crystal  case  method  remark  number of free holes per dopant
C-doped GaP (F-43m, 6.25% of P sites substituted, 1.5×10²¹ cm⁻³)  periodically doped with neutral impurities, r2SCAN cell parameters from before doping, excluding SOC  TASK on r²SCAN geometries  not checked against measurements  1